Calculated properties

HISS run on Zr₆AlO (zirconium aluminum oxide) (R-3), (11-20) surface, 12.5 Å film finished: electronic DOS in a window of about ±0.2 eV centered on the Fermi energy = 0.697 states/eV per atom